Simulation summary

- Ca₄ZrN₄ (space group P1̄, #2): DFT-HSE06 calculated Eg (direct) 2.26 eV, calculated energy gap including spin-orbit interaction 2.16 eV, density ρ 3.35 g/cm³, formation energy ΔEcp relative to the most competing phases -10 meV/atom